Simulation summary

Task: estimate the r2SCAN meta-GGA result for YMg4Pt (space group Pmma).
Answer: DOS at E_F with SOC 0.47 per eV per atom and cohesion energy calculated with SO coupling 3.15 eV per atom

Q: What does r²SCAN+U give for rhombohedral Be2 Cl8 Rb1 U1 (space group R-3, No. 148)?
A: The Bader partial charge averaged over Rb sites is 0.90 e, the Bader partial charge averaged over Be sites is 1.73 e, the Bader partial charge averaged over U sites is 2.18 e and the Bader partial charge averaged over Cl sites is -0.82 e.

Task: estimate the r²SCAN+rVV10 shifted to the HSE06 gap result for monoclinic Cl7 Pu1 Rb3 (space group Cm, No. 8).
Answer: refractive index at 589 nm for light polarized at 8° to a 1.74, b-axis refractive index at 589 nm 1.84 and refractive index approximately perpendicular to (001) at a wavelength of 589 nm 1.94

Q: What does r²SCAN shifted to the HSE06 gap give for triclinic Ag1 Ba1 O8 S2 (space group P-1, No. 2)?
A: The calculated absorption onset energy minus bandgap is 0.04 eV, the direct optical absorption onset E_onset at 10 μm⁻¹ is 2.20 eV, the optical absorption coefficient for vertical transitions at a wavelength of 589 nm is 0.00 per μm and the limiting efficiency of a 0.5-micrometre-thick solar cell based on the direct absorption spectrum is 18.4 %.

Task: estimate the r²SCAN+rVV10 result for Sn2TeSe (space group R3m).
Answer: small-sphere absorption in water over the 400–700 nm range 8.0 μm²/μm³ and small-sphere absorption in water over the 700–1350 nm range 2.2 μm²/μm³

Q: What does r2SCAN meta-GGA give for tetragonal Ge1 Hg1 O4 Rb2 (space group I-4, No. 82)?
A: The Ge–O nearest-neighbor distance is 1.77 Å, the Hg–O nearest-neighbor distance is 2.24 Å and the Rb–O nearest-neighbor distance is 2.74 Å.

Q: What does r2SCAN meta-GGA give for hexagonal Al2 Au3 Mg3 (space group P63/mcm, No. 193)?
A: The density of electronic states at ε_F is 0.30 per eV per atom.

Task: estimate the r2SCAN meta-GGA result for tetragonal Al1 Ca2 Zn7 (space group P-4m2, No. 115).
Answer: absolute value of eQV_zz/h at the aluminum nucleus 3.48 MHz and highest-frequency Al NQR line 1.04 MHz

Task: estimate the r²SCAN+U+rVV10 result for Ni(NH3)2C2O4 (space group C2/c).
Answer: electron effective mass along c 2.1 m_e and effective electron mass in the b direction 5.3 m_e

Task: estimate the r2SCAN meta-GGA result for orthorhombic Au1 Ba1 Ge1 Si2 Sr1 (space group Fmmm, No. 69).
Answer: Ba 5d PDOS at E_F (states/eV/Ba atom) 0.31, Sr 4d PDOS at E_F (states/eV/Sr atom) 0.16, Au 5d PDOS at E_F (states/eV/Au atom) 0.022, Ge 4s PDOS at E_F (states/eV/Ge atom) 0.008, Ge 4p PDOS at E_F (states/eV/Ge atom) 0.14 and Si 3p PDOS at E_F (states/eV/Si atom) 0.14

Q: What does r²SCAN+rVV10 shifted to the HSE06 gap give for RbLaPo2 (space group R-3m)?
A: The n(0) is 2.55, the high-frequency relative permittivity is 6.53, the real part of the complex refractive index at 589 nm is 2.94, the double refraction at long wavelengths is 0.174, the Δn(589 nm) is 0.339 and the direct optical absorption onset E_onset at 1 μm⁻¹ is 2.56 eV.

Task: estimate the r2SCAN meta-GGA result for Cs3BaCa2H9 (space group P-3m1).
Answer: Bader partial charge averaged over Cs sites 0.77 e, Bader partial charge averaged over Ba sites 1.47 e, Bader partial charge averaged over Ca sites 1.52 e and Bader partial charge averaged over H sites -0.76 e

Q: What does r²SCAN+rVV10 give for monoclinic Ca2 Sc1 Te4 Y1 (space group P2/m, No. 10)?
A: The volume per atom is 29.1 Å3/atom.

Task: estimate the r²SCAN+rVV10 result for trigonal Bi1 Ce3 Te2 (space group P-3m1, No. 164).
Answer: magnetization M 0.17 μB per atom

Task: estimate the r2SCAN meta-GGA result for hexagonal Bi1 C1 Ti2 (space group P63/mmc, No. 194).
Answer: Bader volume averaged over Ti sites 10.2 Å3, Bader volume averaged over C sites 14.8 Å3 and Bader volume averaged over Bi sites 28.4 Å3

Q: What does r²SCAN+rVV10 shifted to the HSE06 gap give for tetragonal Br2 I4 Rb2 Tc1 (space group I4/mmm, No. 139)?
A: The n(0) is 2.24, the high-frequency relative permittivity is 5.02, the real part of the complex refractive index at 589 nm is 2.70, the double refraction at long wavelengths is 0.154, the Δn(589 nm) is 0.419 and the direct optical absorption onset E_onset at 1 μm⁻¹ is 2.20 eV.

Task: estimate the r2SCAN meta-GGA result for tetragonal Cu1 Pd12 Pt3 (space group P4/mmm, No. 123).
Answer: site-resolved magnetic moment (Cu) 0.05 μ_B

Task: estimate the r2SCAN meta-GGA result for Y2Al2Ge (space group Cmcm).
Answer: E_f -0.71 eV per atom

Task: estimate the r2SCAN meta-GGA result for cubic Ag6 Cl1 In1 O8 (space group Fm-3m, No. 225).
Answer: Bader volume averaged over Ag sites 16.7 Å3, Bader volume averaged over In sites 12.0 Å3, Bader volume averaged over Cl sites 31.7 Å3 and Bader volume averaged over O sites 11.6 Å3

Q: What does r2SCAN meta-GGA give for WFeCo (space group Imma)?
A: The small-sphere absorption in water over the 400–700 nm range is 10 μm²/μm³ and the small-sphere absorption in water over the 700–1350 nm range is 3.8 μm²/μm³.

Q: What does r2SCAN meta-GGA give for Ga2S3 (space group P6122)?
A: The calculated minimum direct band gap is 2.41 eV.
Experiment gives Ga2S3 (α, monoclinic, Cc) an optical gap of 3.44 eV.

Q: What does r2SCAN meta-GGA give for tetragonal Al1 Cu1 La1 Pt2 (space group I-4m2, No. 119)?
A: The CIELAB lightness L* is 77, the CIELAB red-green coordinate a* is 3, the b* coordinate in CIELAB colour space is 1 and the chroma C* is 3.

Task: estimate the r2SCAN meta-GGA result for tetragonal Al2 Ir3 Nb1 (space group P4/mmm, No. 123).
Answer: Ir–Al nearest-neighbor distance 2.57 Å and Nb–Ir nearest-neighbor distance 2.82 Å

Q: What does r²SCAN+rVV10 give for triclinic C12H12CoN10O10S2 (space group P-1, No. 2)?
A: The distance to the convex hull is 451 meV atom⁻¹, the cohesive energy (E_coh) is 4.64 eV per atom and the mass density is 1.94 g/cm3.

Q: What does r²SCAN shifted to the HSE06 gap give for orthorhombic Ag2 Ba1 Nb2 O7 (space group Imm2, No. 44)?
A: The RI at 589 nm (along a) is 2.31, the b-axis refractive index at 589 nm is 2.40 and the c-axis refractive index at 589 nm is 2.24.

Q: What does r2SCAN meta-GGA give for monoclinic As1 Ga1 Se2 Y4 (space group P2/m, No. 10)?
A: The Y–Ga nearest-neighbor distance is 2.85 Å, the Y–As nearest-neighbor distance is 2.87 Å and the Y–Se nearest-neighbor distance is 2.94 Å.

Q: What does r²SCAN+rVV10 give for rhombohedral copper antimony diselenide (CuSbSe2) (space group R3m, No. 160)?
A: The normalized first moment of the occupied Se 4p projected density of states about E_F is -3.30 eV.

Q: What does r²SCAN+U+rVV10 give for monoclinic Ca2 Cl8 Fe1 Pb1 (space group P2/m, No. 10)?
A: The Bader volume averaged over Ca sites is 13.2 Å3, the Bader volume averaged over Pb sites is 24.2 Å3, the Bader volume averaged over Fe sites is 11.2 Å3 and the Bader volume averaged over Cl sites is 31.9 Å3.

Task: estimate the r2SCAN meta-GGA result for monoclinic As1 P1 Pt1 (space group P21/c, No. 14).
Answer: per-atom electron population of the occupied P(3p) states 3.5 and normalized first moment of the occupied P 3p projected density of states about E_F -4.61 eV

Q: What does r2SCAN meta-GGA give for orthorhombic As2 Mg3 Pd2 (space group Pbcm, No. 57)?
A: The density of electronic states at ε_F is 0.17 per eV per atom.

Task: estimate the r2SCAN meta-GGA result for tetragonal Ag2 Al1 S4 Sn1 (space group I-4, No. 82).
Answer: per-atom electron population of the occupied S(3p) states 4.8 and normalized first moment of the occupied S 3p projected density of states about E_F -3.99 eV

Q: What does r²SCAN+rVV10 give for Ba3SrAs3 (space group P213)?
A: The μ_0M_s is 0.010 T and the spin polarisation P(E_F) is -10 %.